Computed values

Sc₄Ni₃Au (space group R-3m)
functional: DFT (r2SCAN)
11 component of the elastic stiffness tensor in Voigt notation: 171 GPa
12 component of the elastic stiffness tensor in Voigt notation: 90.6 GPa
13 component of the elastic stiffness tensor in Voigt notation: 85.4 GPa
33 component of the elastic stiffness tensor in Voigt notation: 163 GPa
44 component of the elastic stiffness tensor in Voigt notation: 42.1 GPa
14 component of the elastic stiffness tensor in Voigt notation: -1.9 GPa

Ag₄Ni₃Sb₂O₁₀ (space group C2/m)
functional: r2SCAN+U
44 component of the elastic stiffness tensor in Voigt notation: 5.2 GPa
55 component of the elastic stiffness tensor in Voigt notation: 8.5 GPa
66 component of the elastic stiffness tensor in Voigt notation: 66.2 GPa
15 component of the elastic stiffness tensor in Voigt notation: 1.3 GPa
25 component of the elastic stiffness tensor in Voigt notation: 0.0 GPa
35 component of the elastic stiffness tensor in Voigt notation: 4.3 GPa